Simulation summary

- Zn2Ag5Cd (space group I4/mmm): r2SCAN (remark: doubtful: the k-mesh, or the interpolation on it, may be too coarse) density of states within about 0.2 eV of the Fermi energy 0.285 states/eV per atom